Calculated properties

[ωB97M-V//ωB97X-D3(BJ)] gaseous ZnMe(py), name: methyl(pyridine)zinc (remark: not checked against measurements): adiabatic ionization potential = 4.71 eV
[r2SCAN-D4//ωB97X-D3(BJ)] gaseous ZrF(OH), name: fluoro(hydroxo)zirconium (remark: not checked against measurements; a ground state's spin is unsure): adiabatic ionization potential = 6.65 eV, EA (vertical) = 0.60 eV, electron affinity E(optimized neutral) − E(optimized anion) = 0.65 eV
[CCSD(T)//ωB97X-D3(BJ)] gaseous SiClBrI, name: bromochloroiodosilyl radical: adiabatic ionization potential = 7.50 eV
[B2GP-PLYP-D3(BJ)//ωB97X-D3(BJ)] gaseous SO2, name: sulfur dioxide (remark: not checked against measurements): adiabatic ionization potential = 12.23 eV, EA (vertical) = 0.75 eV, first VDE of the corresponding monoanion = 1.37 eV
[ωB97M-V//ωB97X-D3(BJ)] gaseous Cu(NMe2)2, name: bis(dimethylamido)copper (remark: not checked against measurements; the double hybrid and the other functionals disagree; a ground state's spin is unsure; spin-contaminated): adiabatic ionization potential = 6.39 eV
[ωB97M-V//ωB97X-D3(BJ)] gaseous GeCl2(NCO), name: dichloro(isocyanato)germanium (remark: not checked against measurements): adiabatic ionization potential = 8.33 eV
[B2GP-PLYP-D3(BJ)//ωB97X-D3(BJ)] gaseous Ru(NMe2)2, name: bis(dimethylamido)ruthenium (remark: not checked against measurements; spin-contaminated): adiabatic ionization potential = 6.25 eV, EA (vertical) = 0.54 eV
[CCSD(T)//ωB97X-D3(BJ)] gaseous CrO(OH), name: hydroxooxochromium (remark: not checked against measurements; spin-contaminated): adiabatic ionization potential = 8.66 eV, EA (vertical) = 0.82 eV, first VDE of the corresponding monoanion = 1.60 eV
[B2GP-PLYP-D3(BJ)//ωB97X-D3(BJ)] gaseous AlMe2(NHtBu), name: (tert-butylamido)dimethylaluminium (remark: not checked against measurements): adiabatic ionization potential = 7.95 eV
[B2GP-PLYP-D3(BJ)//ωB97X-D3(BJ)] gaseous Rh(CO)2, name: dicarbonylrhodium (remark: not checked against measurements; a ground state's spin is unsure): adiabatic ionization potential = 7.98 eV
[ωB97M-V//ωB97X-D3(BJ)] gaseous FCO, name: fluoroformyl radical: adiabatic ionization potential = 9.31 eV
[ωB97M-V//ωB97X-D3(BJ)] gaseous SiH(OMe2), name: (dimethyl ether)hydridosilicon (remark: not checked against measurements): adiabatic ionization potential = 5.76 eV